Simulation summary

1. thermal ALD of Rh on Rh(211) from Rh(EtCp)(chd), then O3, doses: 10 Pa for 2 s then 100 Pa for 10 s, with 5 s purges, chd: 1,3-cyclohexadiene: a mean-field microkinetic model on rev-vdW-DF2 (worse than guessing on published processes) (remark: this model missed its lab check; every site acts as a step edge in the model; the precursor already loosens a ligand as it lands; the model has no sink for the precursor's carbon, so any that stays limits growth; crowding rests on a rough rule; saturation is unsure, as dense layers rebuild the surface; self-limited growth) net Rh growth per cycle at 200 °C 2.5 atoms/nm², net Rh growth per cycle at 300 °C 2.7 atoms/nm², net Rh growth per cycle at 400 °C 2.1 atoms/nm²